Sr5Ca3Ni2S12 in R32 by r2SCAN meta-GGA -> mixing enthalpy with respect to R3̄c Ca₄NiS₆ and R3̄c Sr₄NiS₆ 21.30 meV/atom